First-principles data

Task: estimate the r2SCAN meta-GGA result for a Ga atom (bonded to 5 O; 2.71 Å from the defect) at interstitial H (charge +1; as a hydroxyl; nearest metals Ga at 2.5 Å, Zn at 2.5 Å, Ga at 2.7 Å, Ga at 3.4 Å and In at 3.4 Å) in amorphous InGaZnO4 generated with a cooling rate of 270 K/ps (remark: such values missed their lab check; a learned potential made the glass).
Answer: quadrupole coupling C_Q of ⁷¹Ga -9.9 MHz and field-gradient asymmetry η 0.82

Q: What does r2SCAN meta-GGA give for a Ga atom (bonded to 4 O; 3.83 Å from the defect) at interstitial H (charge -1; as a hydroxyl; nearest metals Ga at 2.4 Å, In at 2.7 Å, In at 2.8 Å, Zn at 3.0 Å and In at 3.0 Å) in a-InGaZnO (In:Ga:Zn = 1:1:2) (remark: such values missed their lab check; a learned potential made the glass; it may ionize in a larger cell; metals trap two of the electrons, and in HSE06 such forms are almost never as stable as charge +1; includes a lasting rearrangement of the glass)?
A: The quadrupole coupling C_Q of ⁷¹Ga is -10.7 MHz and the field-gradient asymmetry η is 0.70.

Task: estimate the LAK on r²SCAN geometries result for a Ga atom (bonded to 4 O at 1.83 to 1.86 Å) (the higher in coupling of 2 such) in a-InGaZnO (In:Ga:Zn = 2:3:1) (pristine, quenched model 1) (remark: such values missed their lab check; a learned potential made the glass).
Answer: quadrupole coupling C_Q of ⁷¹Ga 10.5 MHz

Task: estimate the HSE06 on r²SCAN geometries result for a Ga atom (bonded to 5 O at 1.86 to 1.98 Å) in a-InGaZnO (In:Ga:Zn = 1:4:1) (pristine, quenched model 1) (remark: such values missed their lab check; a learned potential made the glass).
Answer: quadrupole coupling C_Q of ⁷¹Ga -20.0 MHz

Task: estimate the r2SCAN meta-GGA result for a Ga atom (bonded to 4 O; 3.87 Å from the defect) at interstitial H (charge +1; as a hydroxyl; nearest metals Zn at 2.3 Å, Zn at 2.3 Å, In at 2.6 Å, In at 2.9 Å and In at 3.0 Å) in a-InGaZnO (In:Ga:Zn = 3:1:2) (remark: such values missed their lab check; a learned potential made the glass).
Answer: quadrupole coupling C_Q of ⁷¹Ga -15.6 MHz and field-gradient asymmetry η 0.70

Q: What does HSE06 on r²SCAN geometries give for a Ga atom (bonded to 4 O; 3.80 Å from the defect) at an O vacancy (charge 0; the missing O was bonded to 1 Ga and 3 Zn; nearest metals Ga at 1.6 Å, Zn at 1.8 Å, Zn at 2.5 Å, Zn at 2.7 Å and Ga at 3.6 Å) in amorphous oxide of Ga and Zn in the atomic ratio 1:1 (remark: such values missed their lab check; a learned potential made the glass)?
A: The quadrupole coupling C_Q of ⁷¹Ga is 20.3 MHz.

Q: What does r2SCAN meta-GGA give for a Ga atom (bonded to 4 O; 3.95 Å from the defect) at interstitial H (charge -1; as a hydroxyl; nearest metals Zn at 2.5 Å, Ga at 2.5 Å, In at 2.7 Å, In at 2.8 Å and Ga at 3.0 Å) in amorphous In-Ga-Zn oxide (In:Ga:Zn = 3:2:1) (remark: such values missed their lab check; a learned potential made the glass; metals trap two of the electrons, and in HSE06 such forms are almost never as stable as charge +1)?
A: The quadrupole coupling C_Q of ⁷¹Ga is -8.8 MHz and the field-gradient asymmetry η is 0.78.

Q: What does LAK on r²SCAN geometries give for a Ga atom (neighbours O at 1.90, 1.92, 1.94 and 1.97 Å; H at 1.68 Å; nearest metal Ga at 3.11 Å; 1.68 Å from the defect) at an O vacancy holding two H (charge 0; as two H on metals; the missing O was bonded to 1 In and 2 Ga; nearest metals Ga at 1.8 Å, In at 2.1 Å, Ga at 2.9 Å, Ga at 3.0 Å and Ga at 3.3 Å) in amorphous In-Ga oxide (In:Ga = 1:1) (remark: such values missed their lab check; a learned potential made the glass; includes a lasting rearrangement of the glass)?
A: The quadrupole coupling C_Q of ⁷¹Ga is 23.5 MHz and the field-gradient asymmetry η is 0.58.

Q: What does LAK on r²SCAN geometries give for a Ga atom (bonded to 4 O; 3.88 Å from the defect) at an O vacancy holding one H (charge -1; as H on metal; the missing O was bonded to 3 Ga; nearest metals Ga at 2.1 Å, Ga at 2.2 Å, Ga at 2.3 Å, Ga at 3.1 Å and Ga at 3.7 Å) in amorphous oxide of In and Ga in the atomic ratio 1:5 (remark: such values missed their lab check; a learned potential made the glass; metals trap two of the electrons, and in HSE06 such forms are almost never as stable as charge +1; includes a lasting rearrangement of the glass)?
A: The quadrupole coupling C_Q of ⁷¹Ga is 11.8 MHz.

Q: What does r2SCAN meta-GGA give for a Ga atom (bonded to 4 O; 2.95 Å from the defect) at interstitial H (charge +1; as a hydroxyl; nearest metals In at 2.7 Å, In at 2.8 Å, In at 2.8 Å, Ga at 3.0 Å and In at 3.2 Å) in amorphous oxide of In and Ga in the atomic ratio 3:1 (remark: such values missed their lab check; a learned potential made the glass; includes a lasting rearrangement of the glass)?
A: The quadrupole coupling C_Q of ⁷¹Ga is 17.8 MHz and the field-gradient asymmetry η is 0.44.

Task: estimate the LAK on r²SCAN geometries result for a Ga atom (bonded to 4 O; 2.55 Å from the defect) at an O vacancy holding two H (charge 0; as two H on metals; the missing O was bonded to 2 Ga and 1 Zn; nearest metals Ga at 1.9 Å, Ga at 2.0 Å, Zn at 2.2 Å, Ga at 3.1 Å and Ga at 3.2 Å) in a-InGaZnO (In:Ga:Zn = 1:3:2) (remark: such values missed their lab check; a learned potential made the glass; the sign means little, as η is near 1).
Answer: quadrupole coupling C_Q of ⁷¹Ga 8.9 MHz

Task: estimate the r2SCAN meta-GGA result for a Ga atom (bonded to 4 O at 1.79 to 1.89 Å) in a-InGaZnO (In:Ga:Zn = 1:2:1) (pristine, quenched model 3) (remark: such values missed their lab check; a learned potential made the glass).
Answer: quadrupole coupling C_Q of ⁷¹Ga 19.4 MHz and field-gradient asymmetry η 0.58

Task: estimate the r2SCAN meta-GGA result for a Ga atom (bonded to 4 O at 1.82 to 1.89 Å) in a-InGaZnO (In:Ga:Zn = 2:2:1) (pristine, quenched model 5) (remark: such values missed their lab check; a learned potential made the glass).
Answer: quadrupole coupling C_Q of ⁷¹Ga 15.2 MHz and field-gradient asymmetry η 0.53

Task: estimate the LAK on r²SCAN geometries result for a Ga atom (bonded to 4 O at 1.82 to 1.93 Å) in a-InGaZnO (In:Ga:Zn = 4:1:1) (pristine, quenched model 3) (remark: such values missed their lab check; a learned potential made the glass).
Answer: quadrupole coupling C_Q of ⁷¹Ga 20.6 MHz

Task: estimate the r2SCAN meta-GGA result for a Ga atom (bonded to 4 O; 2.64 Å from the defect) at interstitial H (charge -1; as H on metal; nearest metals In at 1.8 Å, Ga at 2.0 Å, Ga at 2.6 Å, Zn at 2.8 Å and In at 3.4 Å) in a-InGaZnO (In:Ga:Zn = 5:1:3) (remark: such values missed their lab check; a learned potential made the glass; usually not the lowest form at this charge).
Answer: quadrupole coupling C_Q of ⁷¹Ga -11.1 MHz and field-gradient asymmetry η 0.21

Q: What does r2SCAN meta-GGA give for a Ga atom (with a share of the trapped electrons; neighbours O at 1.93, 1.96 and 2.09 Å; nearest metal Ga at 2.57 Å; 3.83 Å from the defect) at an O vacancy holding one H (charge -1; as H on metal; the missing O was bonded to 3 Ga; nearest metals Ga at 1.8 Å, Ga at 1.9 Å, Ga at 2.4 Å, Ga at 3.3 Å and Ga at 3.6 Å) in non-crystalline Ga2O3 (remark: such values missed their lab check; a learned potential made the glass; metals trap two of the electrons, and in HSE06 such forms are almost never as stable as charge +1)?
A: The quadrupole coupling C_Q of ⁷¹Ga is -30.0 MHz and the field-gradient asymmetry η is 0.56.

Q: What does r2SCAN meta-GGA give for a Ga atom (bonded to 4 O at 1.84 to 1.86 Å) in amorphous In-Ga-Zn oxide (In:Ga:Zn = 2:1:3) (defect-free, quenched sample 2) (remark: such values missed their lab check; a learned potential made the glass)?
A: The quadrupole coupling C_Q of ⁷¹Ga is -8.1 MHz and the field-gradient asymmetry η is 0.37.

Q: What does LAK on r²SCAN geometries give for a Ga atom (bonded to 5 O; 3.82 Å from the defect) at an O vacancy holding one H (charge -1; as H on metal; the missing O was bonded to 1 Ga and 2 Zn; nearest metals Zn at 1.6 Å, Zn at 1.7 Å, Zn at 2.1 Å, Zn at 2.2 Å and Zn at 3.3 Å) in a-InGaZnO (In:Ga:Zn = 1:1:4) (remark: such values missed their lab check; a learned potential made the glass; it may ionize in a larger cell; metals trap two of the electrons, and in HSE06 such forms are almost never as stable as charge +1; includes a lasting rearrangement of the glass)?
A: The quadrupole coupling C_Q of ⁷¹Ga is 11.2 MHz.

Task: estimate the HSE06 on r²SCAN geometries result for a Ga atom (bonded to 5 O at 1.86 to 1.97 Å) in amorphous oxide of Ga and Zn in the atomic ratio 5:1 (pristine, quenched model 2) (remark: such values missed their lab check; a learned potential made the glass).
Answer: quadrupole coupling C_Q of ⁷¹Ga -11.8 MHz

Q: What does r2SCAN meta-GGA give for a Ga atom (bonded to 4 O; 3.06 Å from the defect) at an O vacancy holding one H (charge -1; as H on metal; the missing O was bonded to 4 Zn; nearest metals Zn at 1.7 Å, Zn at 2.1 Å, Zn at 2.2 Å, Zn at 2.7 Å and Ga at 3.1 Å) in amorphous Ga-Zn oxide (Ga:Zn = 1:5) (remark: such values missed their lab check; a learned potential made the glass; it may ionize in a larger cell; metals trap two of the electrons, and in HSE06 such forms are almost never as stable as charge +1)?
A: The quadrupole coupling C_Q of ⁷¹Ga is -18.2 MHz and the field-gradient asymmetry η is 0.84.

Q: What does LAK on r²SCAN geometries give for a Ga atom (bonded to 5 O; 4.00 Å from the defect) at an O vacancy holding two H (charge +2; as one H on metal and a hydroxyl; the missing O was bonded to 1 In and 3 Zn; nearest metals Zn at 1.8 Å, In at 2.0 Å, Zn at 2.4 Å, Zn at 2.4 Å and In at 3.6 Å) in a-InGaZnO (In:Ga:Zn = 5:1:6) (remark: such values missed their lab check; a learned potential made the glass; includes a lasting rearrangement of the glass)?
A: The quadrupole coupling C_Q of ⁷¹Ga is -17.2 MHz.

Task: estimate the r²SCAN with semicore states result for a Ga atom (bonded to 4 O at 1.83 to 1.89 Å) (the higher in coupling of 2 such) in a-InGaZnO (In:Ga:Zn = 3:1:1) (pristine, quenched model 1) (remark: such values missed their lab check; a learned potential made the glass).
Answer: quadrupole coupling C_Q of ⁷¹Ga 24.4 MHz